DFT results

rev-vdW-DF2 predicts that monoclinic ordered InSe₀.₂₅S₀.₇₅ in Cm has a harmonic mean of the directional hole effective masses of 0.177 m_e.

evGW@r2SCAN gives rhombohedral thallium gallium fluoride (TlGaF₆) in R-3 (constrained to the InGaF₆ lattice) a calculated Eg of 7.4 eV.

HSE06 gives a sheet of Mo2S2SeTe (+1.6% biaxial strain in its plane) a calculated Eg of 1.7 eV.

PBEsol predicts that tetragonal zirconium mercury antimonide (ZrHg₂Sb) in I-4m2 ((001) plane strained biaxially by -2.4%, remaining dimensions unchanged) has a density of electronic states g(E) within roughly 0.2 eV on either side of the Fermi level of 0.455 states/eV per atom, a ⟨vF⟩ of 4.767 10⁵ m/s, a ΔE vs. the undeformed cell of 19.28 meV per atom and a mean biaxial stress (tension positive) of -6.408 GPa.